hydroxylated MgO(111), with 13.1 bridging OH per nm², reaction O-H* + TiCl4 → O-TiCl3* + HCl (first ligand exchange), 0.91 nm² cell
functional: r²SCAN+rVV10
product-state bond length of the newly formed Ti–O bond: 1.77 Å